- Y₂Si₂O₇ (yttrium disilicate) (P2₁/m, monoclinic): r2SCAN meta-GGA NN Si–O separation 1.61 Å, NN Y–O separation 2.24 Å
- orthorhombic gadolinium pyrosilicate (Pnma, orthorhombic): r2SCAN meta-GGA E_above_hull 0.0 meV per atom, cohesive energy of the solid 6.83 eV/atom, mass per unit volume 5.51 g/cm3; vs observed: Gd2Si2O7 (phase not stated): density = 5.34 g/cm³
- 1T-titanium disulfide (P3̄m1, trigonal), P atom occupying a S lattice site, under the most favorable growth conditions for the defect: r2SCAN+rVV10 with HSE06 band edges (remark: further charges may be stable) formation energy in the +1 charge state with the Fermi level at the valence band maximum 1.68 eV, formation energy in the -1 charge state with the Fermi level at the valence band maximum 1.74 eV
- Cs₃AsSe₄ (Pnma, orthorhombic), (011) surface, a half-occupied layer of Se termination above Se, from the bulk band edges: r2SCAN+rVV10 IP 5.1 eV